Computed values

DFT-r2SCAN run on InGaZnO4 in the amorphous phase, O atom (bonded to 2 In and 1 Zn; 2.68 Å from the defect) at interstitial H (charge -1; as H on metal; nearest metals Zn at 1.6 Å, Zn at 1.7 Å, In at 3.2 Å, In at 3.2 Å and Ga at 3.3 Å) (remark: such values missed their lab check; a learned potential made the glass; usually not the lowest form at this charge) finished: quadrupole coupling C_Q of ¹⁷O = 4.98 MHz, field-gradient asymmetry η = 0.45
HSE06 ΔSCF on r²SCAN+rVV10 geometries run on silanol-terminated SiO2 (α-cristobalite, (101) face) with 4.9 single ≡Si–OH sites per nm², O atom (in Cl3H2HfO3Sn; bonded to Sn and Hf; accepting an H bond from O) of the adsorbed product of the step Sn-O-H* + HfCl4 → Sn-O-HfCl3* + HCl (earlier: SnCl4 binds at O-H and loses Cl as HCl, then H2O replaces the grafted group's Cl with OH, releasing HCl (three times)), coverage 0.61 per nm² (remark: not checked against measurements; the product may have lower forms) finished: core-level O 1s binding-energy shift (relative to O bonded to 2 H in gaseous H2O) = -3.15 eV